Computed values

* Pd4Sn4Y3 (Immm): r²SCAN interband imaginary permittivity ε″ at 3 eV 13, interband imaginary permittivity ε″ at 5 eV 7.5
* GeMg2RhSi (C2/m): r²SCAN interband imaginary permittivity ε″ at 0.5 eV 48, interband imaginary permittivity ε″ at 0.75 eV 40, interband imaginary permittivity ε″ at 1 eV 31, interband imaginary permittivity ε″ at 1.25 eV 24, interband imaginary permittivity ε″ at 1.5 eV 17, interband imaginary permittivity ε″ at 2 eV 14